First-principles data

- a-Si3N4 with 4.3 NH2/nm² and 4.3 NH/nm², reaction N-H* + MoCl5 → N-MoCl4* + HCl at a full inhibitor layer of phenol (bound by phenol → C6H5O* + H*; 1.7 per nm²), less one molecule per cell,, surface cell area 1.16 nm²: HSE06-D3(BJ)//r2SCAN+rVV10 (remark: not checked against measurements; its edge-sharing tetrahedra may be unusually reactive; its electronic state is in doubt; one patch of a glass that a learned potential made; the slab has a lower form) transition-state energy relative to the adsorbed state 0.57 eV
- H-capped germanium (100)-(2×1) surface, one H on each atom of the dimers, reaction Ge-H* + PH2(tBu) → Ge-tBu* + PH3 (PH2(tBu) = (tert-butyl)phosphine), surface cell area 1.28 nm²: r2SCAN+rVV10 (remark: this method missed its lab check on barriers; from a constrained structure, not a true saddle) transition-state energy relative to the adsorbed state 2.07 eV, energy of the transition state with respect to the separated reactants 1.73 eV
- bare Ru(10-10), reaction Hf(NMe2)4 → Hf(NMe2)3* + NMe2* (Hf(NMe2)4 = tetrakis(dimethylamido)hafnium), 0.92 nm² cell: r2SCAN+rVV10 (remark: this method missed its lab check on barriers; crowded by its periodic images; its electronic state is in doubt; r2SCAN+rVV10's magnetism here may be an artefact) transition-state energy relative to the adsorbed state 0.63 eV
- bare (110) face of tungsten, reaction C8H10N* + H2 → PhNMe2 + H* at a full inhibitor layer of N,N-dimethylaniline (bound by PhNMe2 → C8H10N* + ½ H2; 2.0 per nm²), surface cell area 1.48 nm²: r2SCAN+rVV10 (remark: this method missed its lab check on layers' densities and losses) transition-state energy relative to the adsorbed state 0.40 eV, energy of the transition state with respect to the separated reactants 0.33 eV, largest local barrier along the path, from an on-path minimum 1.86 eV
- bare amorphous HfO2 substrate, reaction RuCp2 → Ru(C5H5)* + C5H5* (RuCp2 = bis(cyclopentadienyl)ruthenium), surface cell area 1.19 nm²: r2SCAN+rVV10 (remark: this method missed its lab check on barriers; an approximate top, which may be no true saddle; one patch of a glass that a learned potential made) transition-state energy relative to the adsorbed state 1.76 eV, energy of the transition state with respect to the separated reactants 0.55 eV
- clean (100)-oriented TiN surface, reaction [CH3O3S]* + Ru(tmm)(CO)3 → [CH3O3S]Ru(tmm)(CO)2* + CO (Ru(tmm)(CO)3 = tricarbonyl(trimethylenemethane)ruthenium) at a full inhibitor layer of methanesulfonic acid (bound by MeSO3H → CH3SO3* + ½ H2; 5.6 per nm²), surface cell area 1.78 nm²: optB88-vdW//r2SCAN+rVV10 (remark: not checked against measurements; its electronic state is in doubt) transition-state energy relative to the adsorbed state 1.76 eV
- hexagonal-phase La2O3(0001) hydroxylated to 10.0 OH groups/nm², reaction Ru(EtCp)2 → Ru(EtCp)* + EtCp* (Ru(EtCp)2 = bis(ethylcyclopentadienyl)ruthenium), surface cell area 1.20 nm²: HSE06-D3(BJ)//r2SCAN+rVV10 (remark: r2SCAN+rVV10 missed its lab check on barriers; crowded by its periodic images; the saddle covers only part of the step; the slab has a lower form; the surface has many forms, and lower ones may exist) transition-state energy relative to the adsorbed state 3.00 eV, energy of the transition state with respect to the separated reactants 1.75 eV
- bare (111) face of copper, reaction C6H5S* + H2O → PhSH + OH* at a full inhibitor layer of benzenethiol (bound by PhSH → C6H5S* + ½ H2; 5.4 per nm²), surface cell area 1.48 nm²: rev-vdW-DF2//r2SCAN+rVV10 (remark: r2SCAN+rVV10 missed its lab check on layers' densities and losses; includes a rearrangement of the surface) transition-state energy relative to the adsorbed state 0.62 eV